Simulation summary

Ta substituting for Zn in hexagonal zinc(II) selenide (4.17% Ta-doped) was studied in DFT-LDA (remark: doubtful: the moment doesn't fit the electron count, so bands are partly filled on this k-mesh), where its total spin magnetic moment of the cell equals 1.251 μB and its maximum local spin moment equals 0.969 μB. Si substituting for As in InAl2P2As [P63mc] (1 in 8) was studied in DFT (PBEsol) (remark: doubtful: the moment doesn't fit the electron count, so bands are partly filled on this k-mesh), where its total spin magnetic moment of the cell equals 0.517 μB and its maximum local spin moment equals 0.102 μB.